First-principles data

Q: What does PBE+D3(BJ) give for a neutral vacant S site in WSSe (R3m, #160) (36-atom simulation cell, with respect to the elemental phases)?
A: The formation energy is 3.54 eV.

Q: What does DFT (PBE) give for a neutral Si-on-C antisite defect (3-fold site) in TaSiC2 (P63mc, #186) (32-atom simulation cell, with respect to the elemental phases)?
A: The formation energy is 1.71 eV.

Q: What does DFT (PBE) give for a neutral vacant Hf site in Hf2AlTiC4 (Pmmm, #47) (32-atom simulation cell, with respect to the elemental phases) (remark: doubtful: it includes the strain energy of another functional's geometry)?
A: The formation energy is 8.46 eV.

Q: What does vdW-DF2 give for a neutral O vacancy (site 3 of 3) in theta-Al2O3 (C2/m) (30-atom cell, Al-rich) (remark: doubtful: it includes the strain energy of another functional's geometry)?
A: The formation energy is 1.51 eV.

Task: estimate the DFT (PBEsol) result for a neutral vacant Pb site in Pb2ScNbO6 (Amm2, #38) (30-atom simulation cell, with respect to the elemental phases).
Answer: formation energy 4.09 eV

Q: What does MACE-MPA-0 (machine-learned potential) give for the neutral C self-interstitial in TiSiC2 (R3m, #160) (28-atom simulation cell, with respect to the elemental phases)?
A: The formation energy is 1.15 eV.

Q: What does r2SCAN+D4 give for a neutral O interstitial in NaLiAsPN4 (I-4, #82) (32-atom simulation cell, with respect to the elemental phases)?
A: The formation energy is 0.92 eV.

Q: What does SevenNet-l3i5 (machine-learned potential) give for a neutral single vacancy in Ru (36-atom simulation cell, with respect to the elemental phases)?
A: The formation energy is 1.61 eV.

Task: estimate the PET-OMat-S (machine-learned potential) result for a neutral vacant P site in InBPSb (R3m, #160) (28-atom simulation cell, with respect to the elemental phases).
Answer: formation energy 1.66 eV

Q: What does PET-OMat-S (machine-learned potential) give for the neutral Mo self-interstitial in W3MoSSe7 (P3m1, #156) (36-atom simulation cell, with respect to the elemental phases) (remark: doubtful: it includes the strain energy of another functional's geometry)?
A: The formation energy is 3.42 eV.

Task: estimate the r2SCAN+SOC result for a neutral Pd vacancy in ThCr2Si2-type BaPd2As2 (I4/mmm) (25-atom cell, from the pure elements) (remark: doubtful: it includes the strain energy of another functional's geometry).
Answer: formation energy 0.79 eV

Q: What does optB88-vdW give for a neutral vacant Zr site in ordered Zr0.5Ti0.5Si2 (Amm2, #38) (30-atom simulation cell, with respect to the elemental phases) (remark: doubtful: it includes the strain energy of another functional's geometry)?
A: The formation energy is 3.28 eV.